Computed values

* ordered Hf$_{0.5}$Zr$_{0.5}$Se$_{2}$ (C2/m), 2D sheet, 1 layer: PET-MAD-S 1.6+D3(BJ) (machine-learned potential) cleavage energy 0.3 J/m²
* ordered Sc$_{0.875}$In$_{0.125}$N (C2/m): SevenNet-0 (machine-learned potential) bulk modulus 189 GPa
* SnSb$_{2}$Se$_{2}$Te$_{2}$ (R3m), 2D sheet, 2 layers: DFT-LDA cleavage energy 0.4 J/m²
* hexagonal delafossite CuScO$_{2}$: DFT (PBE) (remark: doubtful: it includes the strain energy of another functional's geometry) formation energy -2.4 eV per atom
* Hf$_{3}$ZrSSe$_{7}$ (Cm): PBE+D3(BJ) lattice constant a 13.68 Å, lattice constant b 3.711 Å, lattice constant c 12.83 Å, density 6.993 g/cm³, mean distance to the nearest neighbour 2.636 Å, β of the conventional cell 118.0 °
* ordered PtS$_{0.4}$Se$_{1.6}$ (C2/m), 2D sheet, 1 layer: r2SCAN meta-GGA ionization energy 6.0 eV
* Ti3CoPd2Ge3 (Amm2): PET-OMat-S (machine-learned potential) lowest optical phonon at the zone centre (negative if imaginary) 61.04 cm⁻¹
* InScN2 (Cm), (010) surface, 3.5 Å film: MACE-MPA-0 (machine-learned potential) surface energy 1.2 J/m²